Computed values

Crystal  Case  Method  Remark  Segregation energy from substitutional solution in bulk titanium (negative when the solute is bound) [eV]
cadmium at the (10-11)[1-210] symmetric tilt grain boundary in hcp titanium  substituting on the most compressed Ti site, one solute atom per 0.78 nm²  r²SCAN  this method missed its lab check  0.06